Computed values

| compound | symmetry | theory | remark | m_e* [m_e] |
|---|---|---|---|---|
| ScPb2AsO6 | Fm-3m | DFT (PBE) | doubtful | 0.50 |